HISS gives the (10-10) surface of Ra2SrPo3 (P-3m1) (4.4 Å film) a VBM depth below vacuum of 4.79 eV.
PBEsol predicts that Co3Nb4 (P6/mmm, hexagonal) has a bulk modulus B of 226 GPa.
r2SCAN predicts that a neutral vacant cadmium site (Va_Cd) (next to 3 S and 1 Se) in Hg3Cd3S4Se2 (P3m1, trigonal) (relative to the pure elements, supercell of 36 atoms) has a formation energy E_f of 4.07 eV.
HSE06+D3(BJ) predicts that neutral antisite sulfur on the platinum sublattice (S_Pt) (next to 6 Se) in Pt2SnS2Se4 (P3m1, trigonal) (relative to the pure elements, supercell of 36 atoms) (remark: doubtful: it includes the strain energy of another functional's geometry) has a formation energy E_f of 2.64 eV.
EV93 gives Al2GaAs2Sb (010) (Imm2, orthorhombic) (18.5 Å thick film) a VBM depth below vacuum of 4.47 eV.
r2SCAN predicts that a cadmium substitutional on indium (Cd_In) (site 3 of 3) in In6Ni (P4/mmm, tetragonal) (sublattice concentration 1/24) has an average distance from the impurity site to the 2 nearest atoms of 2.727 angstrom.
r2SCAN gives a bismuth substitutional on tellurium (Bi_Te) in In3AgSb2Te2 (P-4m2, tetragonal) (doped with 12.5% bismuth) a unit cell dimension a of 4.602 angstrom, a cell length c of 13.12 angstrom, an average distance from the impurity site to the 4 nearest atoms of 2.866 angstrom and a lattice volume change on a per-atom basis of 0.181 %.
r2SCAN+D3(BJ)-ATM gives neutral antisite gallium on the aluminum sublattice (Ga_Al) in AlGaS2Se (Cm, monoclinic) (relative to the pure elements, supercell of 30 atoms) a formation energy E_f of 0.96 eV.
r2SCAN predicts that the (11-20) surface of Sc4Pt2AgZn (R-3m) (9.3 Å film) has a work function Φ of 3.72 eV.
r2SCAN predicts that a chromium substitutional on manganese (Cr_Mn) in Sn4FeMn (I422, tetragonal) (sublattice concentration 1/4) has a DOS within ~0.4 eV of EF of 0.532 states/eV per atom, a spin polarization ratio near the Fermi energy of -20.14 %, a total spin magnetic moment of the cell of 20.2 μB and a largest local magnetic moment (spin contribution) of 3.432 μB.
SOGGA gives the (010) facet of AlNbO4 (aluminum niobate) (C2/c, monoclinic) (15.1 Å thick film) a calculated band gap Eg of 2.75 eV.
r2SCAN predicts that W3Te4 (0001) (R-3, rhombohedral) (7.8 Å thick film) has a VBM depth below vacuum of 4.59 eV.
SevenNet-l3i5 (machine-learned potential) gives the (110) surface of Ba2CaSeO6 (Fm-3m) (11.5 Å film) a surface energy per unit area of 1.05 J/m².
r2SCAN predicts that Pb3MgS4 (11-20) (R-3m, rhombohedral) (10.1 Å thick film) has an electron affinity of 3.85 eV.
PBEsol gives Be2Si2AsP3 (C2, monoclinic) an orientationally averaged effective hole mass (harmonic average) of 0.286 m_0, a shear modulus (VRH average) of 66.59 GPa, a Young's modulus E in the Hill approximation of 161.6 GPa, a max. Γ phonon freq. (computed cell) of 600.6 cm-1, an E_mix (ref. BeSiP2 and BeSiAs2, both I-42d) of 3.908 meV/atom and a polycrystalline Poisson's ratio ν (Hill average) of 0.213.
HSE06@PBE gives a nanosheet of rhombohedral indium monoselenide (1-layer slab) a calculated Eg^dir of 2.364 eV. When bulk InSe (rhombohedral, R3m) is measured, the smallest direct gap is 1.35 eV.
HSE06+D3 gives a sheet of AlB3N2P2 (Cm) (2 layers) (remark: doubtful) an electron affinity of 3.45 eV.
r2SCAN predicts that a sulfur substitutional on nitrogen (S_N) in CdCsN3O6 (R3, rhombohedral) (doped with 8.33% sulfur) has a total spin magnetic moment of the cell of 1 μB and a largest local magnetic moment (spin contribution) of 0.172 μB.
SOGGA gives RbKSrCr2O8 (R3m) (remark: doubtful) an orientationally averaged effective hole mass (harmonic average) of 2.608 m_0.
HSE03 predicts that Ga2PSb (Pmc2_1, orthorhombic) has a calculated band gap Eg of 0.71 eV.
PBEsol predicts that a palladium substitutional on tantalum (Pd_Ta) in D022 tantalum trialuminide (sublattice concentration 1/9) has an energy of substitution of 0.15 eV.
r2SCAN gives Bi substituting for Te in BaH2TeO2F4 (Pmn21) (1 in 4) an energy of substitution of 0.59 eV.
r2SCAN gives a palladium substitutional on copper (Pd_Cu) in CdCu2GeS3Te (Cm, monoclinic) (sublattice concentration 1/8) a unit cell dimension a of 8.039 angstrom, a unit-cell edge length b of 7.942 angstrom, a cell length c of 6.733 angstrom, an average distance from the impurity site to the 4 nearest atoms of 2.500 angstrom and a lattice volume change on a per-atom basis of 0.527 %.
PBEsol gives V2AgLi5S6Se2 (Cm, monoclinic) an orientationally averaged effective hole mass (harmonic average) of 1.553 m_0, a median of the energy distribution of optical transitions of 4.535 eV and an E_mix (ref. Ag3VS3Se and Li3VS3Se, both R3m) of -6.053 meV/atom.
SG4 predicts that NiHf2Ge2 (010) (C2/m, monoclinic) (7.8 Å thick film) has a DOS within ~0.2 eV of EF of 0.777 states/eV per atom.
r2SCAN predicts that a nitrogen substitutional on oxygen (N_O) in Pb3Zr5O (P6_3/mcm, hexagonal) (sublattice concentration 1/4) has a DOS within ~0.4 eV of EF of 0.529 states/eV per atom.
MS-PBEl predicts that the (110) surface of CoTe2 (C2/m) (10.0 Å film) has a DOS within ~0.2 eV of EF of 0.529 states/eV per atom.
r2SCAN+D3(BJ) gives AuAgK2C4 (Pmmm, orthorhombic) (remark: doubtful: it includes the strain energy of another functional's geometry) an E_mix (ref. KAgC2 and KAuC2, both P42/mmc) of -0.486 meV/atom.
HSE06 predicts that an yttrium substitutional on iridium (Y_Ir) in D019 Ir3Mo (sublattice concentration 1/18) has an energy of substitution of 2.00 eV.
HSE06 predicts that Ga6LaCa2 (P-31m, trigonal) has a DOS within ~0.4 eV of EF of 0.366 states/eV per atom.
r2SCAN gives Zn4O3S (100) (I-42m, tetragonal) (9.6 Å thick film) a surface energy per unit area of 1.73 J/m².
HISS+SOC gives the (010) facet of CsI2Br (cesium bromodiiodide) (Pnma, orthorhombic) (13.1 Å thick film) a calculated band gap Eg of 3.11 eV.